## laitakarite (Bi4Se3) [R-3m]
r2SCAN+rVV10 results
remark: may be too low, without LO-TO splitting
phonon cutoff frequency: 167 cm^-1